Simulation summary

a short-circuited RuAl(110)/Hf0.5Zr0.5O2(001)/RuAl(110) capacitor with a ferroelectric Pca2_1 film (8 cation planes thick, ordered alloy, CsCl-type RuAl strained to fit the film, abrupt single-domain model, polarization counted from cubic fluorite, with 1 O added for each outermost cation at its top interface, polarized toward the top interface, at the interface that the polarization points away from) was studied in r2SCAN+rVV10 (remark: not checked against measurements), where its area-normalised count of contacts from film zirconium to electrode ruthenium equals 6.3 per nm², its minimum Zr(film)–Ru(electrode) interatomic distance d_min equals 2.70 angstrom, its avg. contact length, film Zr to electrode Ru equals 3.25 angstrom, its area-normalised count of contacts from film hafnium to electrode ruthenium equals 6.3 per nm², its minimum Hf(film)–Ru(electrode) interatomic distance d_min equals 2.75 angstrom and its avg. contact length, film Hf to electrode Ru equals 3.31 angstrom.